Simulation summary

Task: estimate the r²SCAN result for a (10-13)-oriented surface of trigonal ScZr2N3 (space group P-3m1, no. 164).
Answer: E_surf 1.97 J/m2

Q: What does HSE06 give for tetragonal LiSbS (space group P4/nmm, no. 129)?
A: The computed VBM–CBM gap is 0.00 eV.

Q: What does spin-polarised G0W0 from r²SCAN give for tetragonal Cu3SiO4 (space group I-42m, no. 121)?
A: The energy of the lowest unoccupied d state above the CBM (G0W0 from r2SCAN) is 0.00 eV.

Task: estimate the r²SCAN+DMFT at 600 K, paramagnetic result for InRuO4 (space group P21/c) (double counting: following, bands: r2scan, kelvin: 600).
Answer: largest long-lived local moment of the paramagnet along a single axis from dynamical mean-field theory 2.22 μB and largest instantaneous local magnetic moment along one axis from DMFT 2.576 μB